crystal	system	theory	density of states N(E) averaged over approximately EF ± 0.4 eV [states/eV per atom]
CdI2-type titanium(IV) telluride	In_Ti, 1/9 substitution	r2SCAN+SOC	0.451